First-principles data

* orthorhombic KLuBeTe3 [Cmcm]: r2SCAN+rVV10 energy of formation -1.16 eV/atom
* orthorhombic Mg8NiPt2 [Immm]: DFT-r2SCAN electrons per atom (filled shells, Ni 3d) 9.1, band centre from the Fermi level (filled shells, Ni 3d) -1.42 eV, electrons per atom (filled shells, Pt 5d) 9.5, band centre from the Fermi level (filled shells, Pt 5d) -3.43 eV
* triclinic C15H14BrMnN2O3S [P-1]: DFT-r2SCAN r2SCAN gap without the coupling 2.81 eV
* trigonal V3MoGa2C2 [P3m1]: DFT-r2SCAN plasma frequency 3.84 eV, rms Fermi velocity 3.66 ×10⁵ m/s, resistivity times mean free path 13.3 ×10⁻¹⁶ Ω m², lowest plasma frequency 1.82 eV, highest plasma frequency 4.52 eV, resistivity times mean free path along best axis 9.93 ×10⁻¹⁶ Ω m²
* rhombohedral Tl2CaSnO6 [R3]: r2SCAN shifted to the HSE06 gap refractive index at 589 nm (across c) 2.43, refractive index at 589 nm (along c) 2.36
* orthorhombic YAgSi2 [Cmcm]: DFT-r2SCAN absorption of a small sphere in water (400 to 700 nm) 15 μm²/μm³, absorption of a small sphere in water (700 to 1350 nm) 5.3 μm²/μm³
* trigonal Ti3NbIn2 [P-3m1]: DFT-r2SCAN net moment 0.00 μB/atom
* cubic Cs2NaMoBr6 [Fm-3m]: r2SCAN+U+rVV10 mean electron mass 0.83 m_e